Calculated properties

compound  symmetry  case  theory  remark  result
the reaction Co(iPr-amd)2* → Co(CH3CH(CH3)NC(CH3)NC(CH3)CH3)(iPr-amd)* + H* on Co/Si-terminated CoSi(100) precovered with 1.9 N(CH3)2 per nm²  -  1.56 nm² cell, iPr-amd: N,N'-diisopropylacetamidinate  optB88-vdW//rev-vdW-DF2  the same calculation in rev-vdW-DF2 missed its lab check on clean surfaces' barriers; the barrier may be far too high, as the path may not begin at the reactant's lowest pose  energy of the transition state relative to the gas-phase reactant -0.95 eV; energy of the transition state less that on the clean surface, both relative to the gas 2.65 eV
bare AlN(101̄0) surface  -  C atom (in C6H18N3Ti; bonded to 3 H and N; C-N 1.47 Å; one of 5 alike) of the adsorbed product of the step Ti(NMe2)4 → Ti(NMe2)3* + NMe2*, surface concentration Γ = 1.08 nm⁻²  PBEsol ΔSCF on r2SCAN+rVV10 geometries  not checked against measurements; the product may have lower forms  core-level C 1s binding-energy shift (relative to C bonded to 3 H and N in gaseous Ti(NMe2)4, a mean over 8 such atoms) -0.04 eV
zinc blende Si₀.₅Ge₀.₅  F4̄3m  V(Si)–P(Ge) center, atomically ordered alloy, net magnetization 2 μB/cell (q = -1), 1 μB/cell (q = -2)  HISS  the spin is unsure; such barriers missed their lab check, and real ones can be far lower  Marcus capture barrier (electron capture at charge -1) 0.00 eV; Marcus capture barrier (hole capture at charge -2) 1.33 eV
gaseous TiCl3(StBu)  -  name: (tert-butanethiolato)trichlorotitanium  binary-encounter-Bethe (BEB) theory on G0W0 levels//ωB97X-D3(BJ)  not checked against measurements  total electron-impact ionization cross section at 70 eV 28.9 Å²; total electron-impact ionization cross section at 100 eV 27.8 Å²; total electron-impact ionization cross section at 200 eV 21.6 Å²; total electron-impact ionization cross section at 500 eV 12.5 Å²; total electron-impact ionization cross section at 1000 eV 7.52 Å²
HCOOH on Ir(111) with 2.9 preadsorbed CH₂CHCH₂ per nm²  -  periodic surface cell of 1.03 square nanometres  r2SCAN+rVV10//rev-vdW-DF2  the same calculation in rev-vdW-DF2 missed its lab check on clean surfaces  adsorption energy (negative if bound) -0.86 eV; change in adsorption energy from the clean surface (positive if weaker) 0.10 eV
polar orthorhombic (Pca21) Hf0.5Zr0.5O2 with Sr on 6.25% of the cation sites and compensating vacancies on 3.12% of the O sites  -  (001) film at -2% biaxial strain, one quasi-random Hf15Zr15Sr2O62 cell, uniform polarization reversal with the polar and spacer layers swapping roles  r2SCAN+rVV10  -  volume per cation site (at the transition state) 33.18 Å³; computed band gap (at the transition state) 4.1 eV
near-interface Ga dangling bond backed by three N, SiO₂ on the polar faces of Al₀.₂₅Ga₀.₇₅N  -  0.6 Å into the Al0.25Ga0.75N from interface 1, the metal face, (0001), of Al0.25Ga0.75N against SiO2, total charge 0, reaction: among the atoms of Ga-Cl + H2O, a step that breaks Al-Cl and forms Al-O  HISS + transition-state theory with a kT/h prefactor  one path at one site in one model; a more direct path may be much lower; not checked against measurements  log10 of the reverse rate per second (at 125 °C) -11.4; log10 of the reverse rate per second (at 400 °C) -1.2
indium zinc oxide (amorphous, 1 In per 5 Zn)  -  Zn atom (with a share of the trapped electrons; neighbours O at 2.05, 2.08 and 2.34 Å; H at 2.16 Å; nearest metal Zn at 2.52 Å; 1.7 Å from the defect) at an O vacancy holding one H (charge -1; as H on metal; the missing O was bonded to 1 In and 3 Zn; nearest metals Zn at 1.7 Å, Zn at 1.9 Å, In at 2.1 Å, Zn at 2.6 Å and Zn at 2.9 Å)  LAK on r2SCAN geometries  such values missed their lab check; a learned potential made the glass; it may ionize in a larger cell; metals trap two of the electrons, and in HSE06 such forms are almost never as stable as charge +1; the sign means little, as η is near 1  quadrupole coupling C_Q of ⁶⁷Zn -20.2 MHz; field-gradient asymmetry η 0.88
corundum (Al₂O₃)  -  Cuᵢ–Ca(Al) center, charge +2, spin 1, about C1 symmetry, nucleus: Ca with 6 O at 2.05 to 2.33 Å, part of the defect, 3.88 Å from the atom with the most spin  DD-PBE0 on HSE06 geometries  the isotropic part lacks core polarization  isotropic ⁴³Ca hyperfine coupling a -0.37 MHz; axial ⁴³Ca hyperfine coupling b (A∥ = a + 2b) -0.30 MHz
WSi2  I4/mmm  Hf on Si's site, rich limits set by the pure elements or spontaneous vacancies, ignoring other compounds  RPBE on r2SCAN geometries  not checked against measurements; may not be converged with the cell's size  solution energy (W-rich, Hf from bulk Hf) 1.48 eV; solution energy (Si-rich, Hf from bulk Hf) 1.93 eV
bare rutile TiO2(110)  -  ordered monolayer of the carboxylic acid C11H5F17O2 (R-COOH → RCOO* + H*, R = 1H,1H,2H,2H-perfluorodecyl, H* on a surface anion)  optB88-vdW on rev-vdW-DF2 geometries  not checked against measurements; sensitive to the slab's thickness; a small difference, which magnifies errors; at one density or more, protons moved, so the layer isn't quite the equation's product  reaction energy per added molecule (on going from 2.61 to 3.49 per nm², negative if favourable) -2.0 eV
Os/Pd(100) (single adatom)  -  -  transition-state theory on PBEsol  the same calculation in r2SCAN+rVV10 missed its lab check on barriers; the adatom is metastable, as it's lower once it enters or rearranges the surface  rate per path of hopping in the easiest direction (25 °C) 3.2e-14 s⁻¹; rate per path of hopping in the easiest direction (100 °C) 5.3e-09 s⁻¹; rate per path of hopping in the easiest direction (250 °C) 0.0046 s⁻¹; rate per path of hopping in the easiest direction (400 °C) 9.1 s⁻¹
a-InGaZnO₄  -  O atom (bonded to 1 Ga and 2 Zn; to 1 In, 1 Ga and 2 Zn without the defect; 3.56 Å from the defect) at an O vacancy holding one H (charge -1; as H on metal; the missing O was bonded to 2 In and 1 Zn; nearest metals In at 1.8 Å, In at 1.9 Å, Zn at 2.2 Å, Ga at 2.8 Å and Ga at 3.0 Å)  r2SCAN  such values missed their lab check; a learned potential made the glass; the structure isn't a minimum in HSE06; it may ionize in a larger cell; metals trap two of the electrons, and in HSE06 such forms are almost never as stable as charge +1; the sign means little, as η is near 1  quadrupole coupling C_Q of ¹⁷O 3.34 MHz; field-gradient asymmetry η 0.96
regular near-interface C-C bond in SiO₂/polar-face 4H-SiC (model 4)  -  1.1 Å into the 4H-SiC from interface 1, the Si face, (0001), of 4H-SiC against SiO2, total charge 0, reaction: C-C + H2S → C-SH + H-C  RPBE  one path at one site in one model; an end point may not be fully relaxed; the path dips below its end; not checked against measurements  reaction energy (final less initial state) 1.55 eV
hcp-Ru STGB (112̄3)[11̄00] with Mg solute  -  one segregated atom for every 0.83 nm² of boundary  RPBE  only its sign in r2SCAN was checked against measurements  Rice-Wang change in the work of separation per solute atom (negative if embrittling) (solute at its most stable site on either fracture surface) -0.95 eV
the reaction CHCHCCHCHCHCCH* → CHCHCCHCHCHCC* + H* on Rh(100)  -  -  harmonic transition-state theory on rev-vdW-DF2  this method missed its lab check on barriers  log10 of the forward rate constant in s⁻¹ (200 °C) 5.4; log10 of the forward rate constant in s⁻¹ (300 °C) 6.8; log10 of the forward rate constant in s⁻¹ (400 °C) 7.7; log10 of the backward rate constant in s⁻¹ (300 °C, per site at unit coverages) 7.3